{"formula": "hexagonal ordered AlSe0.5S0.5", "sg": "P-6m2, #187", "xc": "PBE+D3", "hole effective mass m_h* harmonically averaged over directions [m_0]": 0.557, "arithmetic mean of the Voigt and Reuss shear moduli [GPa]": 19.08, "E_VRH [GPa]": 48.07, "elastic stiffness constant C11 [GPa]": 101.0, "elastic stiffness constant C12 [GPa]": 26.19}
{"formula": "wurtzite InAs", "experiment": "InAs (F-43m): Poisson's ratio = 0.28 (polycrystal), Knoop hardness = 380 kgf/mm² (25 g load, orientation-dependent), longitudinal speed of sound = 4.2 km/s, transverse speed of sound = 2.35 km/s, Debye temperature = 262 K", "xc": "DFT (PBE)", "remark": "doubtful", "elastic stiffness constant C44 [GPa]": 19.92, "VRH Poisson's ratio": 0.294, "empirically predicted hardness H_V [GPa]": 3.490, "longitudinal sound velocity v_l (polycrystalline) [km s⁻¹]": 3.858, "transverse sound velocity v_t of the polycrystalline aggregate [km s⁻¹]": 2.085, "elastic-constant Debye temperature T_D [K]": 223.9}
{"formula": "GeZrO4", "sg": "Cmmm", "xc": "SevenNet-l3i5 (machine-learned potential)", "lowest ω_opt(Γ) (< 0 if imaginary) [cm⁻¹]": 139.4}
{"formula": "cubic Ru3W", "sg": "Pm-3m, #221", "case": "on the lattice of NbRu3", "xc": "DFT (PBEsol)", "calculated bandgap energy [eV]": 0.00}
{"formula": "orthorhombic Al2In2NSb3", "sg": "Pmm2, #25", "xc": "DFT (PBE)", "volume [A^3/atom]": 26.5}
{"formula": "monoclinic PtCoGeSi", "sg": "Pm, #6", "case": "on the lattice of CoNiGeSi", "xc": "DFT (PBE)", "density of states within about 0.2 eV of the Fermi energy [states/eV per atom]": 0.248}
{"formula": "Hf2NiCu", "sg": "Amm2", "xc": "PET-OMat-S (machine-learned potential)", "lowest ω_opt(Γ) (< 0 if imaginary) [cm⁻¹]": 94.27}
{"formula": "cubic ordered InP0.25As0.75", "sg": "P-43m, #215", "case": "+1.6% uniaxial strain along [111]", "xc": "DFT (PBEsol)", "calculated bandgap energy [eV]": 0.00}